According to DD-r2SCAN, a Ga_Si-Ga_Si pair in diamond cubic Si (net spin 0 μB at charge 0 and 1 μB at charge -1) (remark: such values missed their lab check) has a reorganisation energy λ for q = 0, starting at the q = -1 equilibrium geometry of 0.19 eV, a HR factor, q = 0, starting at the q = -1 geometry of 13, an effective phonon energy at charge 0, 0/-1 configuration coordinate of 15 meV, a reorganisation energy λ for q = -1, starting at the q = 0 equilibrium geometry of 0.32 eV, a HR factor, q = -1, starting at the q = 0 geometry of 14 and an effective phonon energy at charge -1, 0/-1 configuration coordinate of 23 meV.